First-principles data

dissociation of adsorbed Si2H6 into 2 adsorbed SiH3 on Mo(110) at an O precoverage of 10.7 nm⁻² (slab cell with a surface area of 1.12 nm²) was studied in rev-vdW-DF2 (remark: this method missed its lab check on clean surfaces' barriers; the layer has a lower arrangement that the search missed; the layer rearranges into a higher form than its reference, and a lower one may exist), where its saddle-point energy with respect to the gaseous reactant equals -0.52 eV.

Within rev-vdW-DF2, the reaction Cu(hfac)2* → Cu(CF3C(O)CC(CF3)O)(hfac)* + H* on Al-terminated θ-CuAl2(001) precovered with 0.5 hfac per nm² (1.83 nm² cell, hfac: hexafluoroacetylacetonate) (remark: this method missed its lab check on clean surfaces' barriers; the surface itself rearranges) is found to have a saddle-point energy with respect to the gaseous reactant of -3.34 eV and a transition-state destabilisation relative to the clean surface, both energies referenced to the gas (positive = less stable) of 0.58 eV.

the reaction Ru(EtCp)(dmpd)* → Ru(dmpd)* + (EtCp)* on Ru(0001) (dmpd: 2,4-dimethylpentadienyl) was studied in RPBE//rev-vdW-DF2 (remark: a lower path, on which other bonds change too, may exist; DFT didn't follow the whole path; the saddle is mainly another motion than the bond's breaking), where its saddle-point energy with respect to the gaseous reactant equals 1.80 eV.

Within rev-vdW-DF2, the reaction [CH3][N]1[SiH]2[N]([CH3])[C]12[CH3]* → cyclo[C(CH3)N(CH3)SiHN(CH3)]* on Ir(111) (remark: this method missed its lab check; it probably has a faster way to split; further bonds break past the saddle) is found to have a saddle-point energy with respect to the gaseous reactant of -3.64 eV.

the loss of one H atom from adsorbed SiHCl3 to the Rh(211) surface, leaving SiCl3* and H* was studied in RPBE//rev-vdW-DF2 (remark: it probably has a faster way to split; further bonds break past the saddle), where its saddle-point energy with respect to the gaseous reactant equals 0.40 eV.

Within RPBE//rev-vdW-DF2, the surface reaction SiH3Br(a) → SiH2Br(a) + H(a) on the Si termination of hexagonal MoSi2(10-11) (remark: the saddle is mainly another motion than the bond's breaking; further bonds break past the saddle) is found to have a saddle-point energy with respect to the gaseous reactant of 0.50 eV.

Within rev-vdW-DF2, CH2NH_ad → CH2N_ad + H_ad on TiSi2(021) (C49 phase, Si termination, axes b > c > a) (remark: this method missed its lab check) is found to have a saddle-point energy with respect to the gaseous reactant of -1.06 eV.